First-principles data

According to r2SCAN + SOC, RbPt2S3 (R-3m) (remark: The undoped crystal's own electrons and holes change the coefficient by 10 μV/K or more up to 10¹⁸ per cm³ at 900 K, and the second set's often at heavier doping and lower temperature too. Those values hang on the gap, and on giving electrons and holes the same relaxation time. r2SCAN usually makes a gap too narrow. HSE06 gives these bands a gap of 2.07 eV) has an undoped conductivity σ divided by scattering time τ at 900 K of 0.0055 ×10¹⁸ per Ω m s.
At the HSE06 + SOC level, rock-salt CdS (Fm-3m) shows an undoped conductivity σ divided by scattering time τ at 900 K of 0.020 ×10¹⁸ per Ω m s.
At the r2SCAN + SOC level, Cu3AsSeS3 (Cm) (remark: The undoped crystal's own electrons and holes change the coefficient by 10 μV/K or more up to 10²⁰ per cm³ at 300 K, up to 10²¹ at 600 K and up to 10²¹ at 900 K, and the second set's often at heavier doping and lower temperature too. Those values hang on the overlap, and on giving electrons and holes the same relaxation time. r2SCAN can close a real gap. HSE06 gives these bands a gap of 0.39 eV) shows an undoped electrical conductivity normalised by relaxation time τ (third principal axis, 300 K) of 12 ×10¹⁸ per Ω m s, an undoped electrical conductivity normalised by relaxation time τ (third principal axis, 600 K) of 16 ×10¹⁸ per Ω m s and an undoped electrical conductivity normalised by relaxation time τ (third principal axis, 900 K) of 20 ×10¹⁸ per Ω m s.
According to HSE06 + SOC, CsLuCdTe3 (Cmcm, orthorhombic) has an undoped conductivity σ divided by scattering time τ at 900 K of 3.8e-05 ×10¹⁸ per Ω m s.
At the r2SCAN + SOC level, SnP2S6 (R3, rhombohedral) shows an undoped conductivity σ divided by scattering time τ at 900 K of 0.00067 ×10¹⁸ per Ω m s.
At the r2SCAN + SOC level, Ba2Bi2O7 (Imma, orthorhombic) (remark: The undoped crystal's own electrons and holes change the coefficient by 10 μV/K or more up to 10¹⁸ per cm³ at 600 K and up to 10²⁰ at 900 K, and the second set's often at heavier doping and lower temperature too. Those values, of which some even have their sign reversed, hang on the gap, and on giving electrons and holes the same relaxation time. r2SCAN usually makes a gap too narrow. HSE06 gives these bands a gap of 1.47 eV) shows a conductivity-to-relaxation-time ratio (undoped, a direction, 600 K) of 0.016 ×10¹⁸ per Ω m s, a conductivity-to-relaxation-time ratio (undoped, a direction, 900 K) of 0.22 ×10¹⁸ per Ω m s, a b-axis electrical conductivity per relaxation time σ/τ of the undoped material at 600 K of 0.020 ×10¹⁸ per Ω m s, a b-axis electrical conductivity per relaxation time σ/τ of the undoped material at 900 K of 0.27 ×10¹⁸ per Ω m s, an intrinsic c-axis conductivity per unit relaxation time (σc/τ) at T = 600 K of 0.024 ×10¹⁸ per Ω m s and an intrinsic c-axis conductivity per unit relaxation time (σc/τ) at T = 900 K of 0.30 ×10¹⁸ per Ω m s.
According to HSE06 + SOC, YCuZnAs2 (P3m1) has a conductivity-to-relaxation-time ratio (undoped, a direction, 300 K) of 0.0014 ×10¹⁸ per Ω m s, a conductivity-to-relaxation-time ratio (undoped, a direction, 600 K) of 0.16 ×10¹⁸ per Ω m s, a conductivity-to-relaxation-time ratio (undoped, a direction, 900 K) of 1.0 ×10¹⁸ per Ω m s, an intrinsic c-axis conductivity per unit relaxation time (σc/τ) at room temperature of 0.00084 ×10¹⁸ per Ω m s, an intrinsic c-axis conductivity per unit relaxation time (σc/τ) at T = 600 K of 0.10 ×10¹⁸ per Ω m s and an intrinsic c-axis conductivity per unit relaxation time (σc/τ) at T = 900 K of 0.70 ×10¹⁸ per Ω m s.
According to r2SCAN + SOC, CuS2F (C2221) (remark: The undoped crystal's own electrons and holes change the coefficient by 10 μV/K or more up to 10²¹ per cm³ at 300 K, up to 10²¹ at 600 K and up to 10²¹ at 900 K, and the second set's often at heavier doping and lower temperature too. Those values, of which some even have their sign reversed, hang on the overlap, and on giving electrons and holes the same relaxation time. r2SCAN can close a real gap. HSE06 gives these bands no gap) has an intrinsic c-axis conductivity per unit relaxation time (σc/τ) at room temperature of 82 ×10¹⁸ per Ω m s, an intrinsic c-axis conductivity per unit relaxation time (σc/τ) at T = 600 K of 83 ×10¹⁸ per Ω m s and an intrinsic c-axis conductivity per unit relaxation time (σc/τ) at T = 900 K of 84 ×10¹⁸ per Ω m s.